{"compound": "AuPbSeF", "space_group": "P4/nmm", "method": "vdW-DF3-opt1", "mean electron mass [m_e]": 0.32}
{"compound": "wurtzite ZnTe", "method": "DFT-LDA", "mean electron mass [m_e]": 0.09, "observed": "ZnTe (F-43m): electron mass = 0.124 m_e"}
{"compound": "C18H10Cl2O2S2", "space_group": "P-1", "system": "under an applied pressure of 1 GPa", "method": "DFT-LDA", "remark": "doubtful", "mean electron mass [m_e]": 5.31}
{"compound": "ScWN3", "space_group": "R3c", "method": "vdW-DF3-opt1", "mean electron mass [m_e]": 0.58}
{"compound": "BaSrTl2I6", "space_group": "R3", "system": "+3% uniaxial strain along [0001]", "method": "r2SCAN meta-GGA", "mean electron mass [m_e]": 1.05}
{"compound": "Cd2TaN3", "space_group": "C2/m", "system": "+0.8% [100] uniaxial strain", "method": "DFT (PBEsol)", "remark": "doubtful", "mean electron mass [m_e]": 0.67}
{"compound": "C8H10P2", "space_group": "P21/c", "system": "at 2 GPa", "method": "rVV10", "mean electron mass [m_e]": 1.57}
{"compound": "Pb3Be3S2Se4", "space_group": "Cm", "system": "-0.75% [010] uniaxial strain", "method": "DFT (PBEsol)", "remark": "doubtful", "mean electron mass [m_e]": 0.77}
{"compound": "CdZrO3", "space_group": "Pnma", "method": "SOGGA", "mean electron mass [m_e]": 0.35}
{"compound": "RbNa2P", "space_group": "Pmmn", "method": "SCAN+rVV10", "mean electron mass [m_e]": 0.15}
{"compound": "ZnSnS3", "space_group": "R-3", "method": "r²SCAN+D3(BJ)", "mean electron mass [m_e]": 0.18}
{"compound": "Ga6AlAsSb6", "space_group": "Imm2", "method": "HISS", "remark": "doubtful", "mean electron mass [m_e]": 0.15}